Computed values

formula	case	method	remark	ΔH_298 with respect to the isolated reactants [kJ mol⁻¹]
post-reaction complex of the gas-phase protolysis Pt(NH$_2$)$_3$F$_3$ + NH$_3$ → Pt(NH$_2$)$_4$F$_2$ + HF	singlet	PW6B95-D3(BJ)//ωB97X-D3(BJ)	not checked against measurements; spin-contaminated	-54.5